At the r2SCAN+rVV10 level, the ligand transfer O* + PF5 → O-PF4* + F*, which hands F to a top Si atom (originally bonded to 4 O) on amorphous SiO<sub>2</sub> (1.4 free OH per nm²) (cell area 1.45 nm²) (remark: not checked against measurements; one patch of a glass that a learned potential made; other bonds change too; the site is in a strained three-membered ring; the surface is metastable, as it has a lower form) shows a backward reaction barrier of 1.95 eV.